DFT results

We ran r2SCAN+rVV10 on monoclinic (P21/c) Hf0.5Zr0.5O2 with Ti on 6.25% of the cation sites (clamped to the polar phase's (111) plane at +2% biaxial strain, in its own lowest orientation, one quasi-random Hf15Zr15Ti2O64 cell) and found that its mean Bader charge of Ti is 2.35 e, its mean Bader charge of Hf is 2.72 e, its mean Bader charge of Zr is 2.68 e and its mean Bader charge of O is -1.34 e.
We ran r2SCAN+rVV10 on monoclinic (P21/c) Hf0.5Zr0.5O2 with Ti on 9.38% of the cation sites (stress-free, one quasi-random Zr15Hf14Ti3O64 cell) and found that its mean Bader charge of Ti is 2.35 e, its mean Bader charge of Hf is 2.72 e, its mean Bader charge of Zr is 2.68 e and its mean Bader charge of O is -1.33 e.
When monoclinic P21/c HfO2 doped with 6.25% Ti on the cation sites (clamped to the polar phase's (001) plane at -2% biaxial strain, in its own lowest orientation, one quasi-random Hf30Ti2O64 cell) is calculated with r2SCAN+rVV10, the mean Bader charge of Ti is 2.35 e, the mean Bader charge of Hf is 2.71 e and the mean Bader charge of O is -1.35 e.
When polar orthorhombic (Pca21) ZrO2 with Ti on 6.25% of the cation sites ((001) film at +1% biaxial strain, one quasi-random Zr30Ti2O64 cell) is calculated with r2SCAN+rVV10, the mean Bader charge of Ti is 2.35 e, the mean Bader charge of Zr is 2.69 e and the mean Bader charge of O is -1.33 e.
We ran r2SCAN+rVV10 on antipolar o-Hf0.5Zr0.5O2 (Pbca) with Ti substituted at 6.25% of the cation sites (stress-free, one quasi-random Hf15Zr15Ti2O64 cell) and found that its mean Bader charge of Ti is 2.36 e, its mean Bader charge of Hf is 2.73 e, its mean Bader charge of Zr is 2.69 e and its mean Bader charge of O is -1.34 e.